GGA-PBEsol gives YMoC<sub>2</sub> (space group Pnma) a density of 6.84 g/cm³, an energy above competing phases of 37 meV/atom and a states at Fermi level of 0.38 per eV per atom. r2SCAN meta-GGA predicts that cristobalite-type BAsO<sub>4</sub> (100) (space group I-4) has an ionization potential of 9.04 eV. GGA-PBEsol predicts that HfTa2C3 (space group P-3m1) has a shear modulus of 225 GPa and a Young's modulus of 544 GPa. r2SCAN meta-GGA predicts that Li<sub>i</sub> in monoclinic ZrO<sub>2</sub> (space group P2<sub>1</sub>/c) has a volume that one added Li atom takes up of 3.8 Å³ and a change of the cell's net moment with one Li atom added of 0.00 μB. GGA-PBEsol gives Y<sub>15</sub>Ag<sub>16</sub>SbSe<sub>32</sub> (1-10) (space group P1) (remark: perhaps lowered by a distortion) a surface energy of 0.53 J/m². r²SCAN+rVV10 gives HgGeSe (110) (space group P2<sub>1</sub>/m) a work function of 4.08 eV. r2SCAN meta-GGA gives Y<sub>3</sub>N<sub>2</sub> (space group R-3m) (remark: the magnetic order is undecided) a largest atomic moment of 0.10 μB, a magnetisation of 0.02 T and a lead of parallel spins over the best other order of 2 meV per magnetic atom. r2SCAN meta-GGA predicts that Zr<sub>5</sub>ZnSb<sub>3</sub> (21-30) (space group P6<sub>3</sub>/mcm) has a surface energy of 1.44 J/m². r2SCAN meta-GGA gives the (310) surface of SnGe2O6 (space group C2/c) (remark: perhaps lowered by a distortion) a surface energy of 0.99 J/m². r2SCAN meta-GGA gives the (131) surface of CoIr5 (space group Cmmm) an adsorption energy of H by r2SCAN of -0.588 eV. the study of a defect (r²SCAN, against HSE06's band edges, with one trapped carrier's self-interaction removed) gives Te<sub>S</sub> in B3 BeS a defect's formation energy in mid-gap, under the growth that favours it of 0.94 eV. r2SCAN meta-GGA gives the (01-2) surface of Na6ScNb3Si6O24 (space group P1) (remark: may be polar) a surface energy of 1.14 J/m². r2SCAN meta-GGA gives La<sub>4</sub>Rh<sub>7</sub>Bi<sub>6</sub> (space group Im-3m) a net moment of 0.00 μB per atom. r2SCAN meta-GGA predicts that Sr<sub>3</sub>Ta<sub>2</sub>O<sub>8</sub> (11-3) (space group C2/c) has a surface energy of 0.66 J/m². DFT-LDA predicts that GaSbO<sub>4</sub> (space group Cmmm) has a bulk modulus of 214 GPa. r2SCAN meta-GGA gives Zr35Ti36TaAl36 (space group R-3m) (no spin) an energy of formation of -0.36 eV per atom.